crystal; system; functional; nickel-nitrogen distance in the activated complex (bond being broken) [angstrom]; ν_imag of the transition state (magnitude, slab frozen) [cm⁻¹]; net Bader charge of the adsorbate at the transition state [e]; E_ZPE(TS) − E_ZPE(IS) [eV]
the reaction NiCp(NO)* → Ni(Cp)* + NO* on Ni-terminated δ-Ni2Si(100) (axes b < a < c) precovered with 13.4 Si per nm²; 1.05 nm² cell; rev-vdW-DF2; 2.41; 136; -2.28; -0.04